First-principles data

PBEsol run on monoclinic AgIn8Bi2 in C2/m, (100)-plane biaxial strain: -2.4% finished: mean atomic volume = 25.9 Å³ per atom
HISS run on ReOF4 in C2/c finished: net spin moment = 0.17 μB per atom
r2SCAN run on tetragonal Pd12AuSn3 in P4/mmm, under uniaxial strain of +1% in the [001] direction finished: average transverse strain = -0.415 %
r2SCAN run on orthorhombic CdPb3S3Se in Pmmm finished: calculated minimum direct band gap = 0.524 eV
PET-MAD-S 1.6 (machine-learned potential) run on monoclinic Na2LaInSe4 in P2/m, in the Na2LaBiSe4 lattice finished: incompressibility = 31 GPa
HSE06 run on rhombohedral MoCu in R-3m finished: density of states within about 0.2 eV of the Fermi energy = 0.578 states/eV per atom, mean carrier speed at the Fermi energy = 7.333 10⁵ m/s
AM05 run on orthorhombic ZrCoGe in Pnma finished: density of states within about 0.4 eV of the Fermi energy = 0.724 states/eV per atom
LDA run on orthorhombic Cs3RbOI2 in Immm finished: mean atomic volume = 40.8 Å³ per atom
PET-OMat-S (machine-learned potential) run on RuCo3Ag in R3m finished: incompressibility = 174 GPa
HSE06 run on Pt2ZrS3Te3 in P3m1, on the lattice of Hf2ZrS3Te3 finished: density of states within about 0.2 eV of the Fermi energy = 0.145 states/eV per atom
vdW-DF2 run on TaNbAs2 in Imm2, -2.4% biaxial strain in the (001) plane finished: E_strain = 18.00 meV atom⁻¹, average in-plane normal stress (+ tensile, − compressive) = -6.454 GPa
r2SCAN+D3(BJ) run on monoclinic W4Se5Te3 in Cm, under uniaxial strain of +3.6% in the [010] direction finished: electron effective mass = 0.48 m0